First-principles data

Formula & Case & Functional & Remark & Result \\
\hline
In at the coincidence-site interface formed by Mo(110) and 3C-SiC(111) with Si termination & interfacial solute density of one atom per 0.84 nm², 6:5 surface cells in coincidence at 19.5°, SiC side strained by 2.3% and 0.2% & r2SCAN & this method missed its lab check; an idealized interface, with no sites tried inside the SiC & solute-induced change in the work of separation per solute atom in the Rice-Wang model, solute on the Mo side after fracture (negative = embrittling) -2.24 eV; segregation-induced change in ideal work of fracture per unit area, solute ending up on the Mo fracture surface -0.43 J m-2 \\
Cr at the Cu Σ11 (113) symmetric tilt GB with [1-10] tilt axis (fcc) & Γ = 1/0.85 atoms/nm² & r2SCAN & only its sign was checked against measurements & ΔW_sep per solute atom (Rice-Wang), solute at the most stable site of either fracture surface, negative for embrittlement -0.02 eV; change in work of separation per unit area (solute at its most stable site on either fracture surface) 0.00 J m-2 \\
Pt at the coincidence interface of Cu(111) with Ta-terminated trigonal Ta2N(0001) & one solute atom per 0.72 nm², matched at 13:9 surface cells, rotated by 13.9°, Ta2N strained by -1.2% and -1.2% & RPBE & the same calculation in r2SCAN missed its lab check; an idealized interface, with no sites tried inside the Ta2N; the conductor would break within itself first & solute-induced change in the work of separation per solute atom in the Rice-Wang model, solute on the Cu side after fracture (negative = embrittling) 0.25 eV \\
As substituting for Si at the metastable form of the coincidence interface of Si-terminated NiSi2(111) with N-terminated TiN(111) & interfacial solute density of one atom per 0.88 nm², 7:12 surface cells in coincidence at 10.9°, TiN side strained by -2.8% and -2.8% & r2SCAN & this method missed its lab check; an idealized interface, with no sites tried inside the TiN; the clean interface may be only metastable; the fracture surfaces are metastable; the conductor would break within itself first & ΔW_sep per solute atom (Rice-Wang), solute on the NiSi2 fracture surface, negative for embrittlement -1.59 eV; change in work of separation per unit area, solute on the NiSi2 fracture surface -0.29 J m-2 \\
W on the Si site at the (114)[1-10] symmetric tilt grain boundary in C11b MoSi2 & Γ = 1/0.81 atoms/nm² & PBEsol & not checked against measurements; the fracture surfaces are metastable & solute-induced change in the work of separation per solute atom in the Rice-Wang model, solute staying where cleavage leaves it (negative = embrittling) 1.38 eV \\
Ge on the Cu site at the (101)[010] symmetric tilt grain boundary in θ-CuAl2 & Γ = 1/0.92 atoms/nm² & PBEsol & not checked against measurements; a lower structure of the clean boundary exists & ΔW_sep per solute atom (Rice-Wang), solute at the most stable site of either fracture surface, negative for embrittlement -0.94 eV \\
Ti substituting for Al at the coincidence interface of Al-terminated θ-CuAl2(001) with two sheets of graphene & one solute atom in 1.08 nm², cells matched 3:20 at the surfaces, in-plane twist 15°, graphene strains 3.5% and -0.4% & rev-vdW-DF2 & the same calculation in r2SCAN missed its lab check; an idealized interface, with no sites tried inside the graphene & ΔW_sep per solute atom (Rice-Wang), solute on the CuAl2 fracture surface, negative for embrittlement -0.02 eV \\
Ru-site Cl at the coincidence interface of RuAl(110) on O-terminated α-quartz SiO2(0001) & interfacial solute density of one atom per 1.26 nm², 10:6 surface cells in coincidence at 0°, SiO2 side strained by 1.1% and -1% & RPBE & the same calculation in r2SCAN missed its lab check; an idealized interface, with no sites tried inside the SiO2; the partner has distorted; the host has moments that may be an artifact; the interface was relaxed in a higher electronic state; the conductor would break within itself first; the fracture surfaces are metastable; the bare oxygen-rich face may have a lower form & ΔW_sep per solute atom (Rice-Wang), solute on the RuAl fracture surface, negative for embrittlement -0.25 eV \\
bcc Mo bicrystal with In at its Σ3 (110) twist boundary & Γ = 1/0.84 atoms/nm² & RPBE & only its sign in r2SCAN was checked against measurements & ΔW_sep per solute atom (Rice-Wang), solute at the most stable site of either fracture surface, negative for embrittlement -2.05 eV \\
Σ3 (112)[1-10] symmetric tilt CSL boundary in CsCl-type RhAl with Rh substituted by Nb & Γ = 1/0.87 atoms/nm² & r2SCAN & not checked against measurements & ΔW_sep per solute atom (Rice-Wang), solute at the most stable site of either fracture surface, negative for embrittlement 0.22 eV; change in work of separation per unit area (solute at its most stable site on either fracture surface) 0.04 J m-2; E_seg^FS (substitutional in bulk RhAl → lowest-energy site on either fracture surface, negative = bound) -0.74 eV \\
S-doped Σ9 (114)[1-10] symmetric tilt grain boundary in bcc W & Γ = 1/0.85 atoms/nm² & PBEsol & only its sign in r2SCAN was checked against measurements & solute-induced change in the work of separation per solute atom in the Rice-Wang model, solute staying where cleavage leaves it (negative = embrittling) -1.55 eV \\
C replacing Si at the coincidence heterointerface of the tetragonal polymorph of MoSi2, (110) face, and the N-terminated (111) face of TiN & interfacial solute density of one atom per 0.71 nm², 4:9 surface cells in coincidence at 0.1°, TiN side strained by 0.9% and 0.6% & r2SCAN & this method missed its lab check; an idealized interface, with no sites tried inside the TiN; the fracture surfaces are metastable & ΔW_sep per solute atom (Rice-Wang), solute on the TiN fracture surface, negative for embrittlement 0.25 eV; change in work of separation per unit area, solute on the TiN fracture surface 0.06 J m-2 \\
Hf at the Cu(111)/TaN(0001) coincidence interface with Ta-terminated WC-type TaN & interfacial solute density of one atom per 0.66 nm², 4:3 surface cells in coincidence at 30°, TaN side strained by -0.6% and -0.6% & r2SCAN & this method missed its lab check; an idealized interface, with no sites tried inside the TaN; the host has moments that may be an artifact; the conductor would break within itself first & solute-induced change in the work of separation per solute atom in the Rice-Wang model, solute on the Cu side after fracture (negative = embrittling) 0.04 eV; segregation-induced change in ideal work of fracture per unit area, solute ending up on the Cu fracture surface 0.01 J m-2 \\